DFT results

Compound, Symmetry, Functional, "Computed excess of the least direct gap over the band gap by G0W0, before the exciton [eV]"
LiScO2, I41/amd, G0W0@r2SCAN, 0.00
orthorhombic Zn₂BaO₃, Immm, G0W0@r2SCAN, 0.57
tetragonal Y₂Ge₂O₇ (yttrium pyrogermanate), P4₃2₁2, G0W0@r2SCAN, 0.00
rhombohedral IrY₃O₆, R3̄, G0W0@r2SCAN, 0.00
lithium tungsten oxide(IV), -, G0W0@r2SCAN, 0.12
CF-type monocalcium aluminate, -, G0W0@r2SCAN, 0.00
CdI2-type silicon disulfide, -, G0W0@r2SCAN, 0.64
rhombohedral InCdSbTe, R3m, G0W0@r2SCAN, 0.00
zircon-type hafnium orthosilicate, -, G0W0@r2SCAN, 0.37
bixbyite In2O3, Ia-3, G0W0@r2SCAN, 0.00
tetragonal SrTe₃O₈, P4₂/m, G0W0@r2SCAN, 0.05
rutile (titania), -, G0W0@r2SCAN, 0.00